Calculated properties

LaNaK2F6 (space group #87), biaxially strained by +1.5% in the (001) plane, cell otherwise fixed
functional: M05
calculated smallest direct gap: 9.121 eV